With HSE06//r2SCAN+rVV10, we obtain for chlorine-modified α-quartz SiO2(0001), obtained from the bare siloxane-terminated surface by replacing 3.5 O/nm² with 2 Cl apiece (1.44 nm² cell) (remark: a rebuilt layer, which a real surface needn't reach) a change in vacuum level on surface modification, aligned to the potential in the slab interior of 0.24 eV.
With rev-vdW-DF2//r2SCAN+rVV10, we obtain for OH-covered bixbyite-type In2O3(111) with 3.4 nm⁻² bridge-bonded OH, after one-for-one Cl-for-OH exchange of 1.1 OH nm⁻² (1.78 nm² cell) a change in vacuum level on surface modification, aligned to the potential in the slab interior of 0.68 eV.
Calculations on β-phase Si3N4(0001) with 6.0 nm⁻² OH and 6.0 nm⁻² NH, with 0.7 nm⁻² OH exchanged for Cl (1.50 nm² cell) with HSE06//r2SCAN+rVV10 (remark: the starting surface has a lower form) yield a change in vacuum level on surface modification, aligned to the potential in the slab interior of -0.05 eV.
Calculations on the fluorinated (110) surface of rutile SnO2 bearing 4.7 terminal and 4.7 bridging F atoms per nm², following uptake of 1.6 HF molecules per nm² (1.29 nm² cell) with rev-vdW-DF2//r2SCAN+rVV10 (remark: sensitive to the slab's thickness) yield a change in vacuum level on surface modification, aligned to the potential in the slab interior of 0.00 eV.
Calculations on the reconstructed fluorinated wurtzite ZnO(10-10) surface bearing F, after replacement of 0.7 O atoms per nm² with 2 F each (1.34 nm² cell) with rev-vdW-DF2//r2SCAN+rVV10 (remark: a rebuilt layer, which a real surface needn't reach) yield a change in vacuum level on surface modification, aligned to the potential in the slab interior of -0.16 eV.
With r2SCAN+rVV10, we obtain for fluorinated monoclinic-phase ZrO2(001), 7.5 bridging F per nm², after adsorbing 7.5 HF per nm² (1.07 nm² cell) (remark: a rebuilt layer, which a real surface needn't reach) a change in vacuum level on surface modification, aligned to the potential in the slab interior of -0.21 eV.
With HSE06//r2SCAN+rVV10, we obtain for initially bare α-Al2O3(0001), after adsorbing 0.7 HBr per nm² (1.37 nm² cell) a change in vacuum level on surface modification, aligned to the potential in the slab interior of 0.71 eV.
Calculations on H-passivated Si(110) (one H per top Si atom) in which 7.2 H/nm² have been swapped for F (1.25 nm² cell) with rev-vdW-DF2//r2SCAN+rVV10 (remark: r2SCAN+rVV10 missed its lab check on level shifts) yield a change in vacuum level on surface modification, aligned to the potential in the slab interior of 1.25 eV.
Calculations on aminated m-HfO2(001) (3.8 μ-NH2/nm², 3.8 μ-OH/nm²) + 3.8 adsorbed HCl/nm² (1.05 nm² cell) with r2SCAN+rVV10 (remark: a rebuilt layer, which a real surface needn't reach; the starting surface has a lower form) yield a change in vacuum level on surface modification, aligned to the potential in the slab interior of -0.04 eV.
Calculations on F-covered InP(110) at a coverage of 5.4 F atoms/nm², starting from the clean surface (1.47 nm² cell) with RPBE//r2SCAN+rVV10 (remark: a rebuilt layer, which a real surface needn't reach; r2SCAN+rVV10 missed its lab check on level shifts) yield a change in vacuum level on surface modification, aligned to the potential in the slab interior of 0.48 eV.
With RPBE//r2SCAN+rVV10, we obtain for a rearranged model of OH-containing a-InGaZnO4 with HCl adsorbed at an areal density of 6.9 nm⁻² (1.16 nm² cell) (remark: a rebuilt layer, which a real surface needn't reach; one patch of a glass that a learned potential made) a change in vacuum level on surface modification, aligned to the potential in the slab interior of 1.99 eV.
Calculations on Si0.5Ge0.5(100)-(2×1) with one H per dimer atom, after substituting Cl for 6.5 H per nm² (1.23 nm² cell) with rev-vdW-DF2//r2SCAN+rVV10 (remark: one random arrangement of the alloy; r2SCAN+rVV10 missed its lab check on level shifts) yield a change in vacuum level on surface modification, aligned to the potential in the slab interior of 1.28 eV.
With rev-vdW-DF2//r2SCAN+rVV10, we obtain for AlN(0001), with NH2 on three in four of the top Al atoms and NH3 on the rest, after adsorbing 4.0 HF per nm² (1.00 nm² cell) (remark: the polar slab has an unscreened field) a change in vacuum level on surface modification, aligned to the potential in the slab interior of 0.55 eV.
Calculations on 2D MoS2 (one monolayer thick) after swapping 1.4 S atoms per square nanometre for Cl (1.40 nm² cell) with rev-vdW-DF2//r2SCAN+rVV10 yield a change in vacuum level on surface modification, aligned to the potential in the slab interior of -0.08 eV.
Calculations on H-passivated Ge(111) (one H per top Ge atom) in which 4.8 H/nm² have been swapped for I (1.25 nm² cell) with r2SCAN+rVV10 (remark: this method missed its lab check on level shifts) yield a change in vacuum level on surface modification, aligned to the potential in the slab interior of 0.76 eV.
Calculations on initially bare bixbyite Y2O3(111), after adsorbing 0.5 HCl per nm² (1.94 nm² cell) with HSE06//r2SCAN+rVV10 yield a change in vacuum level on surface modification, aligned to the potential in the slab interior of 0.06 eV.
With rev-vdW-DF2//r2SCAN+rVV10, we obtain for rearranged hydroxylated h-La2O3(0001) (OH-terminated) + 6.7 adsorbed HCl/nm² (1.20 nm² cell) (remark: a rebuilt layer, which a real surface needn't reach) a change in vacuum level on surface modification, aligned to the potential in the slab interior of 1.63 eV.
With RPBE//r2SCAN+rVV10, we obtain for a rearranged form of bare β-Ga2O3(010), after adsorbing 0.7 HCl per nm² (1.37 nm² cell) (remark: a rebuilt layer, which a real surface needn't reach) a change in vacuum level on surface modification, aligned to the potential in the slab interior of -0.20 eV.
Calculations on initially clean rutile TiO2(110) with 0.9 adsorbed HF molecules per nm² (1.15 nm² cell) with rev-vdW-DF2//r2SCAN+rVV10 (remark: sensitive to the slab's thickness) yield a change in vacuum level on surface modification, aligned to the potential in the slab interior of 0.00 eV.
Calculations on initially bare MgO(100), after adsorbing 11.4 HBr per nm² (1.41 nm² cell) with r2SCAN+rVV10 (remark: a rebuilt layer, which a real surface needn't reach) yield a change in vacuum level on surface modification, aligned to the potential in the slab interior of 2.50 eV.